TaW3 (space group Fm-3m), (110) surface, 4.5 Å film
functional: PET-OMAD-S (machine-learned potential)
surface energy σ: 3.21 J m-2

Rh₃Te₄ (001) surface (space group No. 12), 17.8 Å film
functional: AM05
remark: doubtful: it includes the strain energy of another functional's geometry
surface energy σ: 1.14 J m-2

InGa₂As₃ (100) surface (space group No. 119), 6.2 Å film
functional: RPBE
remark: doubtful: it includes the strain energy of another functional's geometry
surface energy σ: 0.47 J m-2

Mg₂Ag₅ (001) surface (space group No. 12), 19.8 Å film
functional: MACE-MPA-0 (machine-learned potential)
surface energy σ: 0.92 J m-2